Simulation summary

[r²SCAN on r²SCAN+rVV10 geometries] bare Al(111), surface Al atom (bonded to 8 Al, and to O of the adsorbate; level with the adsorbate-free surface's top heavy atom; one of 2 alike) beside the adsorbed product of the step OMe* → O* + CH3* (earlier: OMe is adsorbed alone), coverage 0.91 per nm² (remark: the product may have lower forms): Bader charge on Al in the ground state = 0.70 e, Bader charge on Al in the core-hole state, including the charge of the hole = -0.51 e
[CCSD(T)//ωB97X-D3(BJ)] gas-phase dissociative ionization e⁻ + GeMe2(iPr) → GeMe2 + iPr⁺ + 2 e⁻ (remark: not checked against measurements; a structure keeps a stray imaginary mode): thermochemical threshold at 0 K = 9.24 eV
[r²SCAN on r²SCAN+rVV10 geometries] hydroxylated α-cristobalite SiO₂(101) (single silanols, 4.9 OH/nm²), adsorbed product of the step O-VOCl2* + NH3 → O-VOCl(NH2)* + HCl (earlier: VOCl3 binds at O-H and loses Cl as HCl), coverage 0.61 × 10¹⁴ cm⁻² (remark: the product may have lower forms): change in vacuum level on adsorption (after minus before) = 0.13 eV
[r²SCAN on HSE06 geometries] wurtzite AlN (space group P63mc), Ge on Al's site next to Sc on Al's site, charge 0, spin 1/2, about C1 symmetry (remark: this charge is never the stable one): N↑ − N↓ summed over all Al atoms = 0.14 electrons, N↑ − N↓ summed over all Ge atoms = 0.24 electrons, N↑ − N↓ summed over all N atoms = 0.43 electrons, N↑ − N↓ summed over all Sc atoms = 0.20 electrons